Calculated properties

| formula | symmetry | case | functional | remark | mean N–Ge distance (defect N to 4 Ge neighbours) [angstrom] |
|---|---|---|---|---|---|
| zinc-blende SiGe | F-43m | N on Si's site, an ordered alloy, charge 0, Td symmetry | RPBE at r²SCAN's lattice | the cell may be too small; may depend on the cell's size and k-points | 2.145 |